{"formula": "interface-adjacent H interstitial in the Al2O3/In0.5Ga0.5As(110) heterostructure", "case": "6.0 Å into the amorphous Al2O3 from interface 2, the lower (110) face of In0.5Ga0.5As against Al2O3, bonded to 1 O at charge +1, bonded to 2 Al at charge -1", "xc": "HISS", "remark": "one site in one model; shallow levels aren't counted; includes a wider rearrangement of the stack; its depth differs with its charge", "stable charge state q at E_F = E_V (In0.5Ga0.5As) [e]": 1, "charge state with the lowest formation energy for E_F at the CBM of In0.5Ga0.5As [e]": -1}
{"formula": "P_In point defect near the interface of a coherent In0.5Ga0.5As epilayer on InP(001)", "case": "distance into InP from interface 1: 1.0 Å, first coordination shell of 2 As and 2 P", "xc": "TASK", "remark": "one site in one model; shallow levels aren't counted", "stable charge state q at E_F = E_V (In0.5Ga0.5As) [e]": 2, "charge state with the lowest formation energy for E_F at the CBM of In0.5Ga0.5As [e]": 0.00}